| compound | symmetry | method | remark | magnetic moment [Bohr magnetons per atom] |
|---|---|---|---|---|
| HfCd8Sn4Ge3P16 | I-4, no. 82 | r2SCANh | - | 0.00 |
| Mg4RhAg3 | P4/mmm | r2SCAN | - | 0.00 |
| ZrSn3 | Pm-3m, no. 221 | r2SCAN+rVV10 | - | 0.00 |
| NaSc4S5 | Immm | r2SCAN | - | 0.00 |
| Gd24YGa7O48 | Cm, no. 8 | r2SCAN | the magnetic order is undecided | 0.00 |
| Pr5NiSb2 | Pbam, no. 55 | r2SCAN+rVV10 | 4f moments left out | 0.00 |
| CaZr3O | Cmcm | r2SCAN | the magnetic order is undecided | 0.06 |
| Ba3LaIr2O9 | P63/mmc, no. 194 | r2SCAN | the magnetic order is undecided | 0.07 |
| Zn16RhSi15O48 | P1 | r2SCAN | the magnetic order is undecided | 0.01 |
| ThMnAl | Imma, no. 74 | r2SCAN | - | 0.00 |
| MnRh6In5 | Cmmm, no. 65 | r2SCAN | the magnetic order is undecided | 0.00 |
| Bi3AsTe6 | P21/m, no. 11 | HSE06+D3 | - | 0.00 |
| Ca16Zr15RuO48 | P-1, no. 2 | r2SCAN0 | the magnetic order is undecided | 0.03 |
| Ta3MoN2 | P4mm, no. 99 | r2SCAN | - | 0.00 |
| PtCr7N16 | Amm2, no. 38 | r2SCAN | - | 0.08 |
| TlAsO2 | Pbcm, no. 57 | r2SCAN+rVV10 | - | 0.00 |
| Si8Te7S | P-1, no. 2 | r2SCAN+D4 | - | 0.00 |
| GdPdAl | Pnma | r2SCAN | - | 0.00 |
| Mg16S15Br | I-43m, no. 217 | PBEsol | - | 0.00 |
| Mo2Pd3 | I4/mmm, no. 139 | r2SCAN | the magnetic order is undecided | 0.00 |
| Mg4Hg11CrSe16 | I-42m, no. 121 | r2SCAN+rVV10 | the magnetic order is undecided | 0.12 |
| CsGaBi | P4/nmm | r2SCAN+rVV10 | - | 0.00 |
| Ba8Sr8Ti15SiO48 | I4mm, no. 107 | r2SCANh | - | 0.00 |
| NiCdBi | F-43m | r2SCAN+rVV10 | - | 0.00 |